silver sulfide [No. 19] by HSE → calculated E_gap 0.92 eV [measured: Ag2S (P21/c): band gap 1.0 eV (300 K)]
AgBa12Lu22O48Sc [No. 1] by HSE → calculated E_gap 1.59 eV
GdCu18In9Ga8O36 [P-3m1] by HSE → calculated E_gap 1.88 eV
Cd4S3Se [No. 121] by HSE → calculated E_gap 1.93 eV
niobium sulfide Nb2S [No. 129] by r²SCAN → calculated E_gap 0.00 eV
Na2WO4 [Fd-3m] by HSE → calculated E_gap 6.76 eV
GdBi17Sb6TeSe35 [Pm] by HSE → calculated E_gap 1.14 eV
PaCoSn [F-43m] by r2SCANh → calculated E_gap 0.62 eV
magnesium telluride [No. 136] by HSE → calculated E_gap 3.28 eV [measured: MgTe (phase not stated): band gap 3.49 eV]
cesium copper indium telluride Cs2Cu3InTe4 [No. 72] by HSE → calculated E_gap 1.52 eV
lead cadmium sulfide PbCd2S3 [No. 164] by HSE → calculated E_gap 1.30 eV
Sr3Lu(BO3)3 [R-3] by HSE → calculated E_gap 6.36 eV